Simulation summary

YMn₄Al₈ in I4/mmm / DFT-r2SCAN / site magnetic moment (max.) 2.74 μB / Js 0.00 T / Fermi-level spin polarization magnitude 0.0 % / energy of the lowest non-ferromagnetic order relative to the ferromagnetic state -20 meV per magnetic atom
BiZnO₂I in P4mm / DFT-PBE / formation enthalpy -1.09 eV per atom
CsZnBr₃ in Pm3̄m / r2SCAN+rVV10, under hydrostatic pressure / bulk modulus K under hydrostatic loading 36 GPa
KNi₄F₁₂ in R3̄ / r2SCAN+U / formation enthalpy -2.06 eV per atom
AgIO4 in I41/a / DFT-HSE06 / theoretical band gap Eg 1.66 eV; vs experimental value: optical gap 1.69 eV (powder, direct, UV-vis diffuse reflectance)
LiNb2S4 in P-3m1 / DFT-r2SCAN / mass density 4.29 g/cm³ / formation energy ΔEcp relative to the most competing phases 29 meV/atom / atomization energy per atom 5.14 eV per atom / total density of states (TDOS) at EF 0.40 per eV per atom
ZrRh₃B in Pm3̄m / DFT-r2SCAN / mass density 9.82 g/cm³ / formation energy ΔEcp relative to the most competing phases 36 meV/atom / atomization energy per atom 6.44 eV per atom / total density of states (TDOS) at EF 0.02 per eV per atom
SrCa₄O₅ in R3̄m / DFT-r2SCAN / formation enthalpy -3.15 eV per atom
BeTe in F-43m / DFT-r2SCAN / mass density 5.01 g/cm³ / formation energy ΔEcp relative to the most competing phases -465 meV/atom / atomization energy per atom 3.50 eV per atom; vs experimental value: density 5.09 g/cm³ (zincblende, calculated density), cohesive energy 3.43 eV per atom (heats of formation)
Cu2Mg2Se2S in R3m / DD-RSH-CAM with spin-orbit coupling / theoretical smallest vertical gap relative to the band gap Eg, both from DD-RSH-CAM 0.00 eV
SrEuSe4 in P4/nbm / DFT-r2SCAN / mass density 5.70 g/cm³ / formation energy ΔEcp relative to the most competing phases 29 meV/atom / atomization energy per atom 3.91 eV per atom / total density of states (TDOS) at EF 0.05 per eV per atom
TiMnCo in Imma / DFT-r2SCAN / site magnetic moment (max.) 2.98 μB / Js 0.87 T / Fermi-level spin polarization magnitude 7 % / energy of the lowest non-ferromagnetic order relative to the ferromagnetic state 77 meV per magnetic atom